DFT results

Task: estimate the r2SCAN+rVV10 result for a free-standing (001) film of 6 cation layers cut from tetragonal (P42/nmc) Hf0.5Zr0.5O2 (indexed on a 3.6 × 3.6 × 5.2 Å cell, Hf and Zr in alternate planes, with 2 HCl taken up on each face per 26 Å² cell) (remark: the same calculation in HSE06 missed its lab check; sensitive to the arrangement of H; the k-mesh can miss a band edge).
Answer: ionization energy (IE) from the bulk VBM to the mean vacuum level of the two faces 9.22 eV

Task: estimate the one-shot HSE06 on r2SCAN+rVV10 orbitals and geometries result for a free-standing (111) film of 5 cation layers cut from polar orthorhombic (Pca21) ZrO2 (polar axis c, with 3 NH3 taken up on each face per 46 Å² cell) (remark: this method missed its lab check; sensitive to the arrangement of H; the k-mesh can miss a band edge).
Answer: IP (bulk VBM, P⁺ surface) 4.72 eV and ionisation energy I from bulk Ev at the surface with negative bound charge 6.03 eV

Q: What does r2SCAN+rVV10 give for a free-standing HfO2 slab (parent phase: polar orthorhombic Pca21, orientation: (011), cation layers: 8) (top and bottom surfaces each with 4 adsorbed H2O per 37 Å² cell, polar direction c) (remark: not checked against measurements; some molecules are loosely bound and turn easily; sensitive to the arrangement of H; the k-mesh can miss a band edge)?
A: The ionization potential (IP) on the positive-polarization side is 4.66 eV, the ionization energy (IE) at the face with negative polarization charge is 5.98 eV, the electron affinity (positive polarization face) is 1.46 eV, the electron affinity of the negative polar surface is 2.78 eV and the calculated band gap (counting any surface states) is 3.2 eV.

Task: estimate the HSE06 on r2SCAN+rVV10 geometries result for a freestanding (100)-oriented film of θ-phase Al2O3 (C2/m, 5 cation layers thick) (orientation given in the axes of a 11.8 × 2.9 × 5.6 Å cell, both faces clean) (remark: not checked against measurements; the k-mesh can miss a band edge).
Answer: higher of the two faces' vacuum levels minus the valence band edge energy 9.35 eV, depth of the valence band maximum below the lower of the two surface vacuum levels 6.68 eV, χ (face with higher E_vac) 4.38 eV, χ (surface with lower E_vac) 1.71 eV and calculated band gap (counting any surface states) 5.0 eV

Task: estimate the one-shot HSE06 on r2SCAN+rVV10 orbitals and geometries result for a free-standing rutile (P42/mnm) TiO2(110) slab with 6 cation layers (clean surface) (remark: not checked against measurements; the k-mesh can miss a band edge).
Answer: ionisation energy I (mean of top and bottom faces) 8.32 eV